GaGeSi<sub>2</sub>N<sub>5</sub> (Cm, #8) by r²SCAN -> E<sub>f</sub> -0.7 eV per atom
CaHgPoTe (Pmmm) by r²SCAN+rVV10 -> mass per unit volume 7.65 g/cc, formation energy ΔE<sub>cp</sub> relative to the most competing phases 150 meV atom⁻¹, cohesive energy (E<sub>coh</sub>) 2.81 eV per atom, density of states at the Fermi energy 0.35 per eV per atom
TiO(NO<sub>3</sub>)<sub>2</sub> (I-4, #82) by r²SCAN+rVV10 -> computed E<sub>g</sub>^dir 3.27 eV
MnFe6In3GaTiO18 (Pnn2), (031) surface by r²SCAN+U (remark: may be polar) -> surface energy γ 1.2 J/m2
TlGeSe<sub>3</sub> (Cc, #9) by r²SCAN -> computed E<sub>g</sub>^dir 1.74 eV
MnGa(AsO<sub>4</sub>)<sub>2</sub> (I-4, #82) by HSE -> modulus of elasticity (HSE06) 44 GPa, modulus of elasticity in shear 18.5 GPa, bulk modulus K at the HSE06 level 23 GPa, polycrystalline Poisson's ratio 0.185
Sr<sub>2</sub>FeAuS<sub>4</sub> (Pmm2, #25) by r²SCAN -> E<sub>f</sub> -1.4 eV per atom
Y<sub>2</sub>CuFeO<sub>5</sub> (Pmn2<sub>1</sub>, #31) by r²SCAN+U -> modulus of elasticity in shear 44 GPa, Young's modulus E 120 GPa
CoZn (Pmma, #51) by r²SCAN -> max. atomic moment 1.79 Bohr magnetons, magnetic polarization J 0.00 T, unsigned degree of spin polarisation at E<sub>F</sub> 0.00 %, energy of the lowest non-ferromagnetic order relative to the ferromagnetic state -39 meV per magnetic atom
Ca<sub>8</sub>Ti<sub>7</sub>SiO<sub>24</sub> (P-1, #2) by B3LYP -> computed bandgap energy 4.2 eV
MoPt<sub>3</sub>P<sub>5</sub> (P-3, #147) by r²SCAN+rVV10 -> volume 16 Å³ per atom
Mo<sub>5</sub>Re<sub>3</sub>O<sub>24</sub> (P1, #1) by r²SCAN+U -> volume 13 Å³ per atom
ZnVN<sub>2</sub> (Pna2<sub>1</sub>, #33) by r²SCANh -> magnetic moment 0.2 μ_B/atom
Cr<sub>6</sub>B (P4/mmm, #123) by r²SCAN -> mass per unit volume 6.26 g/cc, formation energy ΔE<sub>cp</sub> relative to the most competing phases 245 meV atom⁻¹, cohesive energy (E<sub>coh</sub>) 3.75 eV per atom, density of states at the Fermi energy 0.19 per eV per atom
Na<sub>15</sub>CaIn<sub>4</sub>O<sub>9</sub>F<sub>11</sub> (Pm, #6) by HSE -> computed bandgap energy 1.5 eV
Zr4B33 (P-3m1), no spin by r²SCAN -> mass per unit volume 3.99 g/cc, cohesive energy (E<sub>coh</sub>) 6.42 eV per atom, density of states at the Fermi energy 0.101 per eV per atom
BaSn<sub>2</sub>O<sub>5</sub> (C2/c, #15) by r²SCAN -> mass per unit volume 6.05 g/cc, formation energy ΔE<sub>cp</sub> relative to the most competing phases 116 meV atom⁻¹, cohesive energy (E<sub>coh</sub>) 4.97 eV per atom
BeBr<sub>2</sub> (Pbcm, #57) by rev-vdW-DF2 -> magnetic moment 0.0 μ_B/atom
YCo<sub>2</sub>Cu<sub>3</sub> (P6/mmm, #191) by GGA-PBEsol -> bulk modulus B 145 GPa
Mg<sub>10</sub>MnBi<sub>6</sub>Te<sub>2</sub> (P3m1, #156) by r²SCAN+rVV10 -> modulus of elasticity in shear 15 GPa, Young's modulus E 38 GPa
Sb<sub>4</sub>As<sub>2</sub>Te<sub>3</sub> (P-3m1, #164) by r²SCAN+D4 -> E<sub>f</sub> 0.0 eV per atom
Z-phase CrTaN by GGA-PBEsol -> mass per unit volume 12.58 g/cc, formation energy ΔE<sub>cp</sub> relative to the most competing phases -1 meV atom⁻¹, density of states at the Fermi energy 0.33 per eV per atom
CdOI<sub>2</sub> (Pc, #7) by r²SCAN+rVV10 -> E<sub>f</sub> -0.7 eV per atom
Mg<sub>3</sub>VO<sub>4</sub> (Cmm2, #35) by r²SCAN -> mass per unit volume 4.14 g/cc, formation energy ΔE<sub>cp</sub> relative to the most competing phases 13 meV atom⁻¹, cohesive energy (E<sub>coh</sub>) 5.43 eV per atom
BaSnRuO5 (R-3m) by r²SCAN -> E<sub>f</sub> -1.9 eV per atom
In2WO5 (P21) by r²SCAN -> mass per unit volume 7.89 g/cc, cohesive energy (E<sub>coh</sub>) 5.28 eV per atom
NaCa5MgNi3O12 (C2) by r²SCAN -> mass per unit volume 4.17 g/cc, formation energy ΔE<sub>cp</sub> relative to the most competing phases 20 meV atom⁻¹, cohesive energy (E<sub>coh</sub>) 5.05 eV per atom
ScGeIF<sub>5</sub> (Cm, #8) by r²SCAN+rVV10 -> bulk modulus B 25 GPa
Ni<sub>2</sub>TeS (P-3m1, #164) by r²SCAN+rVV10 -> E<sub>f</sub> -0.3 eV per atom
AcRuO<sub>3</sub> (Pm-3m, #221) by r²SCAN -> mass per unit volume 9.66 g/cc, formation energy ΔE<sub>cp</sub> relative to the most competing phases 125 meV atom⁻¹, cohesive energy (E<sub>coh</sub>) 5.97 eV per atom, density of states at the Fermi energy 0.45 per eV per atom
AlSbF8 (C2/c) by HSE -> computed E<sub>g</sub>^dir 7.29 eV, computed band-gap energy (incl. SOC) 7.15 eV
Ti<sub>2</sub>RuO<sub>7</sub> (Cmc2<sub>1</sub>, #36) by r²SCAN+rVV10 -> volume 11 Å³ per atom